DFT results

TaHf2NbGe4 in #47; PET-OMat-S (machine-learned potential); bulk modulus: 131 GPa
zirconium disulfide in #137; AM05; theoretical smallest direct gap: 0.798 eV
AgCuAl3 in #10; PBEsol; lattice constant a: 5.283 Å; lattice constant b: 4.105 Å; lattice constant c: 7.504 Å; density: 5.189 g/cm³; mean distance to the nearest neighbour: 2.539 Å; β of the conventional cell: 97.04 °
ScInGaN3 in #156, -1.6% biaxial strain in the (10-10) plane; PBE; theoretical band gap: 1.50 eV